| compound | symmetry | system | theory | remark | result |
|---|---|---|---|---|---|
| PtCo3Al4 | P4/mmm | - | rSCAN | - | DOS near EF (about ±0.2 eV) 0.290 states/eV per atom |
| cubic mercury selenide (HgSe) | I-43m, #217 | - | r2SCAN | - | DOS near EF (about ±0.2 eV) 0.135 states/eV per atom |
| monoclinic platinum molybdenum silicide (PtMo2Si2) | C2/m, #12 | lattice parameters set to CoMo2Si2 values | PBEsol | - | DOS near EF (about ±0.2 eV) 0.621 states/eV per atom |
| orthorhombic MnCrO2F2 | Cmmm, #65 | - | rVV10 | - | DOS near EF (about ±0.2 eV) 0.272 states/eV per atom; electron spin polarization in an energy window around EF 98.91 %; maximum local spin moment 3.466 μ_B |
| ReCo3 | P63/mmc | - | optB88-vdW | doubtful | DOS near EF (about ±0.2 eV) 1.204 states/eV per atom |
| tetragonal intermetallic BaAu4Bi4 | I4/m, #87 | - | HSE06 | doubtful | DOS near EF (about ±0.2 eV) 0.325 states/eV per atom |
| CaLaRu4Ge4 | P4/mmm | - | WC | - | DOS near EF (about ±0.2 eV) 0.503 states/eV per atom |
| cubic scandium gallium nitride (Sc6Ga2N) | Fm-3m, #225 | - | mTASK | - | DOS near EF (about ±0.2 eV) 0.875 states/eV per atom |